First-principles data

GGA-PBEsol gives orthorhombic Cu4Ag5 (Fmmm, No. 69) a K0 of 133 GPa.